Computed values

Within r2SCAN+rVV10, a short-circuited RuAl(110)/Hf0.5Zr0.5O2(001)/RuAl(110) capacitor with a ferroelectric Pca2_1 film (8 cation planes thick, ordered alloy, CsCl-type RuAl strained to fit the film, abrupt single-domain model, polarization counted from cubic fluorite, with 1/2 O removed and 1/2 N added for each outermost cation at its top interface, polarized away from the top interface, at the interface that the polarization points away from) (remark: not checked against measurements) is found to have an areal density of contacts between oxygen in the film and aluminum in the electrode of 5.0 per nm², a shortest O(film)–Al(electrode) distance of 1.85 Å, a mean interfacial bond length between film O and electrode Al of 1.88 Å, an areal density of contacts between nitrogen in the film and aluminum in the electrode of 3.8 per nm², a shortest N(film)–Al(electrode) distance of 1.88 Å and a mean interfacial bond length between film N and electrode Al of 1.89 Å.

Within r2SCAN+rVV10, a shorted capacitor of monoclinic (P21/c) ZrO2 (001) between RuAl(110) electrodes (8 cation planes thick, clamped to the polar phase's lattice, twofold axis a along the polar phase's long axis, CsCl-type RuAl strained to fit the film, abrupt single-domain model, at the wider of its two interfaces) (remark: not checked against measurements) is found to have an areal density of contacts between oxygen in the film and aluminum in the electrode of 5.0 per nm², a shortest O(film)–Al(electrode) distance of 1.81 Å, a mean interfacial bond length between film O and electrode Al of 1.86 Å, an areal density of contacts between oxygen in the film and ruthenium in the electrode of 7.5 per nm², a shortest O(film)–Ru(electrode) distance of 2.17 Å and a mean interfacial bond length between film O and electrode Ru of 2.24 Å.